Crystal	Space group	System	Theory	Remark	Result	expt.
Pd2Si	P-62m	-3% biaxial strain in the (11-20) plane, other dimensions held	r²SCAN	-	mean nearest-neighbour distance 2.416 Å; smallest first-neighbour distance of palladium 2.361 Å; longest Pd bond length in the first coordination shell 2.802 Å	-
Li2TlAsI6	R-3, no. 148	-	HSE06	-	mean atomic volume 38.3 Å³/atom	-
LiSb3O8	C2/m, no. 12	-	HSE06	doubtful: it includes the strain energy of another functional's geometry	heat of formation -1.28 eV atom⁻¹	-
Ni7Ge	P-6m2	+3.6% biaxial strain in the (0001) plane	LDA	-	density of states within about 0.2 eV of the Fermi energy 1.645 states/eV per atom; spin polarisation near the Fermi level -57.05 %; largest single-site spin moment (m_max) 0.558 μ_B	-
diantimony trisulfide	P21/m, no. 11	-	PBEsol	-	calculated smallest direct gap 1.119 eV	Sb2S3 (Pnma): smallest direct gap 1.72 eV (single crystal, optical absorption)
PbHg3S4	P-43m	-	HISS	-	mean atomic volume 27.6 Å³/atom	-
BaMnAlIn2	P4/mmm, no. 123	-	PET-OMat-S (machine-learned potential)	-	mean atomic volume 25.4 Å³/atom	-
Na2ZnSiTe4	I-4, no. 82	at 2 GPa	PET-MAD-S 1.6 (machine-learned potential)	-	elastic stiffness coefficient c11 62.10 GPa; elastic stiffness coefficient c12 32.28 GPa; elastic stiffness coefficient c13 28.20 GPa; elastic stiffness coefficient c33 26.32 GPa; elastic stiffness coefficient c44 13.83 GPa	-